First-principles data

Formula & Symmetry & Theory & Bulk modulus B$_{0}$ [GPa] \\
\hline
orthorhombic Na$_{2}$AgP & Cmcm, #63 & DFT (r2SCAN) & 35 \\
trigonal Pb$_{2}$(BO$_{3}$)Br & P321, #150 & DFT (r2SCAN) & 33 \\
hexagonal YRh$_{5}$ & P6/mmm, #191 & DFT (r2SCAN) & 198 \\
rhombohedral Au$_{2}$HgIn$_{2}$Sn & R3m, #160 & DFT (r2SCAN) & 67 \\
monoclinic sodium zinc orthosilicate & Pc, #7 & DFT (r2SCAN) & 85 \\
monoclinic Gd$_{2}$W$_{4}$O$_{15}$ & P2$_{1}$/c, #14 & DFT (r2SCAN) & 48 \\
Sr2Au3In4 & P-62m & DFT (r2SCAN) & 62 \\
Ti4TaC4 & C2/m & DFT (r2SCAN) & 222 \\